Computed values

| Formula | Symmetry | System | Theory | Remark | Result | measured |
|---|---|---|---|---|---|---|
| MgCd2Sn2Se5 | R3m | - | rMS-RPBEl | - | heat of formation -0.5 eV atom⁻¹ | - |
| cubic SnTe | - | - | r²SCAN | - | B$_0$ 44 GPa | bulk modulus = 42 GPa (NaCl type, mean cation polyhedral modulus, equals crystal's by symmetry) |
| Ca$_3$MgO$_4$ | Cmmm | under uniaxial strain of +0.8% in the [001] direction | r2SCAN+D3(BJ) | without LO-TO splitting | top zone-centre optical mode 542 cm⁻¹ | - |
| V3Zn6Al2Ga | C2/m | at 4 GPa | HSE06 | - | mean atomic volume 14 Å3/atom | - |
| Ga$_2$SiS | I$\bar{4}$2d | - | r²SCAN | - | mean atomic volume 22 Å3/atom | - |
| P$_2$Se$_3$ | P$\bar{3}$m1 | - | LDA | without LO-TO splitting | top zone-centre optical mode 370 cm⁻¹ | - |
| FePt2Ni | P4/mmm | - | r²SCAN | without LO-TO splitting | top zone-centre optical mode 230 cm⁻¹ | - |
| LaLuFe$_2$O$_6$ | R32 | - | PET-OMat-S (machine-learned potential) | doubtful: the cell and its end members may not have kept one structure | energy of mixing ΔE$_{mix}$ (reference states: LaFeO$_3$ and LuFeO$_3$, both in space group R$\bar{3}$c) 15.91 meV atom⁻¹ | - |
| BaLuB2O6 | R-3 | - | PBEsol | - | density of electronic states g(E) within roughly 0.2 eV on either side of the Fermi level 0.777 states/eV per atom; VRH shear modulus G 29.32 GPa; Hill-averaged Young's modulus 78.36 GPa; C11 164.7 GPa; C12 65.70 GPa; C13 60.94 GPa | - |
| MgHgS$_2$ | P$\bar{4}$m2 | - | AK13 | - | orientationally averaged effective hole mass (harmonic average) 0.688 mₑ | - |
| post-perovskite CaPtO$_3$ | - | - | PBEsol | - | heat of formation -1.7 eV atom⁻¹ | - |
| Sc2Au3Ag | P4mm | - | PBEsol | without LO-TO splitting | top zone-centre optical mode 238 cm⁻¹ | - |